DFT-HSE06 gives interstitial molecular O2 in amorphous indium zinc oxide (In:Zn = 2:1) (at a site beside a void where it rests at charge 0 as a triplet O2 molecule, with O bonded to Zn at 2.18 Å, In at 2.62 Å, and O bonded to In at 2.59 Å, Fermi level at the conduction band minimum, against O2 gas) (remark: a learned potential made the glass; not checked against measurements, and a related check on crystals missed; without dispersion; one site in one model; includes a lasting rearrangement of the glass) a formation energy at charge -1 of 1.15 eV.

r²SCAN+rVV10//rev-vdW-DF2 predicts that Ti(N(CH3)2)2(NH)Cl2 adsorbed on N/Ti-terminated TiN(100) (remark: the same calculation in rev-vdW-DF2 missed its lab check) has a ΔE_f (vs. Ti(s), CH4(g), NH3(g), HCl(g), H2(g)) of -4.17 eV.

HISS predicts that N_O in amorphous In-Ga-Zn-O (In:Ga:Zn = 1:1:2) (host O site with Ga/Zn/Zn/In neighbours originally at 1.92/1.94/2.03/2.20 Å, E_F at CB minimum, w.r.t. ½N2 and ½O2) (remark: a learned potential made the glass; not checked against measurements, and a related check on crystals missed; a single hole may be bound too weakly; one site in one model) has a formation energy at charge 0 of 5.13 eV.

r²SCAN+rVV10//rev-vdW-DF2 gives Ru(cyclo[CCHCHCHCHCH])(ads) on ruthenium (10-11) (remark: the same calculation in rev-vdW-DF2 missed its lab check) a reaction energy of formation from solid ruthenium, gaseous CH4 and gaseous H2 of 5.88 eV.

DD-PBE0 predicts that the chlorine-on-oxygen substitutional defect in InGaZnO4 (amorphous, low density, 5.24 g/cm³) (O site originally coordinated by two Zn (1.99, 2.00 Å) and two In (2.05, 2.16 Å), Fermi level at the CBM, relative to ½Cl2 and ½O2) (remark: a learned potential made the glass; not checked against measurements; one site in one model; includes a lasting rearrangement of the glass) has a formation energy at charge +1 of 1.85 eV.

RPBE//rev-vdW-DF2 gives MoH2 adsorbed on the Mo (110) facet (remark: the same calculation in rev-vdW-DF2 missed its lab check) a formation energy from bulk Mo and gaseous H2 of -0.02 eV.

optB88-vdW//rev-vdW-DF2 predicts that Al(CH3)2Cp adsorbed on Al/Co-terminated CoAl(110) (remark: the same calculation in rev-vdW-DF2 missed its lab check; some starts fell apart, so it may be short-lived) has a formation energy (against Al(CH3)2Cp(g)) of -1.55 eV and a reaction energy of formation from solid aluminum, gaseous CH4 and gaseous H2 of 5.29 eV.

DFT-HSE06 gives V_O near the SiO2/Si0.5Ge0.5(001) interface, Si0.5Ge0.5 strained to Si (0.3 Å into the Si0.5Ge0.5 from interface 1, at a site bonded to 2 Si, Fermi level at the VBM of Si0.5Ge0.5, against O2 molecules) (remark: one site in one model; not checked against measurements) a formation energy of the defect with charge q = 0 of 5.01 eV.